First-principles data

[r2SCAN+D3(BJ)] Cu1 Sc3(010) surface (space group Immm), 4.8-Å-thick slab: density of states N(E) averaged over approximately EF ± 0.2 eV = 2.015 states/eV per atom
[HSE06 hybrid DFT] Ti5Ni3 (space group P4/mmm), (110) surface, 8.4 Å film: density of states N(E) averaged over approximately EF ± 0.2 eV = 0.637 states/eV per atom
[r2SCAN+SOC] La3 Pd1(100) surface (space group Pnma), 7.2-Å-thick slab: density of states N(E) averaged over approximately EF ± 0.2 eV = 1.227 states/eV per atom
[DFT (PBEsol)] Co1 Fe2 Ni2 Pd1, (100) film, ~11 Å thick, indexed on the ordered crystal's axes, outermost Ni replaced by Ir: density of states N(E) averaged over approximately EF ± 0.2 eV = 0.990 states/eV per atom, electron spin polarization in an energy window around EF = -46.50 %, maximum site-projected spin moment = 2.996 μB
[DFT (PBEsol)] C3 P1 Zr4(112̄0) surface (space group R3̄m), 6.7-Å-thick slab: density of states N(E) averaged over approximately EF ± 0.2 eV = 0.386 states/eV per atom
[MS0] ordered ZrZnGa₀.₅Al₀.₅, (11-20) film, roughly 8 Å in thickness, outermost Al sites occupied by In: density of states N(E) averaged over approximately EF ± 0.2 eV = 0.577 states/eV per atom
[r2SCAN+SOC] C2 Nb3(0001) surface (space group R3̄c), 12.5-Å-thick slab: density of states N(E) averaged over approximately EF ± 0.2 eV = 0.499 states/eV per atom
[DFT (PBEsol)] Mn5 Mo1 V4(101) surface (space group P4/mmm), 11.2-Å-thick slab (remark: doubtful: the cell isn't fully relaxed): density of states N(E) averaged over approximately EF ± 0.2 eV = 0.784 states/eV per atom
[DFT (PBEsol)] Co3Zn2Ge2 (space group R-3m), (0001) surface, 6.4 Å film: density of states N(E) averaged over approximately EF ± 0.2 eV = 0.554 states/eV per atom
[r2SCAN meta-GGA] MgV5Ru6, (001) film, about 13 Å thick ({110} on the underlying cubic axes), with Ni for the outermost Ru: density of states N(E) averaged over approximately EF ± 0.2 eV = 0.907 states/eV per atom, electron spin polarization in an energy window around EF = 37.26 %, maximum site-projected spin moment = 2.081 μB
[HSE06 hybrid DFT] Ag6 La1 Sr2 (space group P6/mmm): density of states N(E) averaged over approximately EF ± 0.2 eV = 0.442 states/eV per atom
[DFT (PBEsol)] TaCrAlC, (10-10) film, about 8 Å thick (on the ordered crystal's own axes), with Zr for the outermost Al: density of states N(E) averaged over approximately EF ± 0.2 eV = 0.789 states/eV per atom, electron spin polarization in an energy window around EF = 2.35 %
[DFT-LDA] N3 Zr4(100) surface (space group I4/mmm), 11.4-Å-thick slab: density of states N(E) averaged over approximately EF ± 0.2 eV = 0.529 states/eV per atom
[DFT-LDA] Ca1 Ge2 Zn3(100) surface (space group C2/m), 21.5-Å-thick slab: density of states N(E) averaged over approximately EF ± 0.2 eV = 0.277 states/eV per atom
[r2SCAN meta-GGA] Au1 Sn1 Sr1 Zn2(100) surface (space group I4mm), 8.9-Å-thick slab (remark: doubtful): density of states N(E) averaged over approximately EF ± 0.2 eV = 0.329 states/eV per atom
[HSE06 hybrid DFT] Co4 Pt1(110) surface (space group I4/m), 12.0-Å-thick slab: density of states N(E) averaged over approximately EF ± 0.2 eV = 0.213 states/eV per atom, electron spin polarization in an energy window around EF = 11.98 %, maximum site-projected spin moment = 2.426 μB
[DFT (PBEsol)] Ag2 Cu1 Sb1 Te4(100) surface (space group I4̄2m), 6.2-Å-thick slab: density of states N(E) averaged over approximately EF ± 0.2 eV = 0.573 states/eV per atom
[DFT (PBEsol)] Ir1 Si1 Zr1, (100) film, roughly 13 Å in thickness, outermost Si sites occupied by Pb: density of states N(E) averaged over approximately EF ± 0.2 eV = 0.747 states/eV per atom
[r2SCAN meta-GGA] Al2 Ba1 Sn2 (space group I4/mmm): density of states N(E) averaged over approximately EF ± 0.2 eV = 0.314 states/eV per atom
[SG4] Au1 Pd8 Sn2(001) surface (space group Immm), 12.0-Å-thick slab: density of states N(E) averaged over approximately EF ± 0.2 eV = 0.532 states/eV per atom
[DFT (PBEsol)] Nb1 Pt3 Rh1 (space group Cmcm): density of states N(E) averaged over approximately EF ± 0.2 eV = 0.806 states/eV per atom, modulus of rigidity (Hill average) = 118.9 GPa, VRH Young's modulus = 312.6 GPa, polycrystalline Poisson's ratio ν (Hill average) = 0.314, longitudinal sound velocity vl (polycrystalline) = 5.039 km/s, isotropic aggregate VS = 2.623 km/s
[r2SCAN+D3(BJ)+SOC] In1 Ir2 Nb2(100) surface (space group P4/mbm), 7.7-Å-thick slab: density of states N(E) averaged over approximately EF ± 0.2 eV = 0.797 states/eV per atom
[DFT (PBEsol)] Mo1 Ta1 W2(110) surface (space group Fm3̄m), 6.7-Å-thick slab: density of states N(E) averaged over approximately EF ± 0.2 eV = 1.061 states/eV per atom
[r2SCAN meta-GGA] Ag4 Cu1 In1(112̄0) surface (space group P3m1), 5.9-Å-thick slab (remark: doubtful): density of states N(E) averaged over approximately EF ± 0.2 eV = 0.355 states/eV per atom